GFN1-xTB (tight binding) gives Mo₃WS₈ (Imm2) (remark: doubtful: it relaxed to a cell whose proportions differ from the given one's by over 8%) an electron band mass of 0.83 m₀.
SCAN gives WTiO₅ (I4mm) (remark: doubtful) an electron band mass of 0.40 m₀.
rSCAN predicts that InLa₂ScO₆ (R3) has an electron band mass of 0.93 m₀.
DFT-PBE gives B₄N₃P (Cm) (+1.5% biaxial strain in the (001) plane, other dimensions held) an electron band mass of 0.44 m₀.